First-principles data

Task: estimate the r2SCAN+rVV10 result for a free-standing HfO2 slab (parent phase: polar orthorhombic Pca21, orientation: (010), cation layers: 6) (polar direction c, surface excess of 2 O per 26 Å² on each side, as peroxo species) (remark: not checked against measurements).
Answer: effective coordination number in cation layer 1 (counted from the face with the higher vacuum level) 6.5, effective coordination number in cation layer 2 (counted from the face with the higher vacuum level) 6.7, effective coordination number in cation layer 3 (counted from the face with the higher vacuum level) 6.8, effective coordination number in cation layer 4 (counted from the face with the higher vacuum level) 6.8, effective coordination number in cation layer 5 (counted from the face with the higher vacuum level) 6.5 and effective coordination number in cation layer 6 (counted from the face with the higher vacuum level) 7.4

Task: estimate the r2SCAN+rVV10 result for an unsupported (001) nanosheet comprising 6 cationic layers of t-ZrO2 (P42/nmc) (planes indexed in a 3.6 Å × 3.6 Å × 5.2 Å cell, no surface passivation, after in-plane cell relaxation, using pre-relaxation areas) (remark: not checked against measurements; the film left that phase as it relaxed, and what it became depends on the search).
Answer: effective coordination number in cation layer 1 (counted from the surface, mean of both faces) 5.1, effective coordination number in cation layer 2 (counted from the surface, mean of both faces) 6.2 and effective coordination number in cation layer 3 (counted from the surface, mean of both faces) 6.6